Calculated properties

[LDA on r2SCAN+rVV10 geometries] unsupported 6-cation-layer ZrO₂ (001) slab cleaved from the monoclinic P21/c phase, 1 Al_Zr and 1 H_i in a bare 2×1 cell of 54 Å², dopants in the first cation layer (remark: the same calculation in r2SCAN+rVV10 missed its lab check; includes a lasting rearrangement of the host): ΔE_seg vs. mid-slab site (< 0 if segregation is favored) = -1.523 eV per Al